First-principles data

r²SCAN+rVV10 gives EuLu2Se4 in Pnma a magnetic moment of 0.0 Bohr magnetons per atom.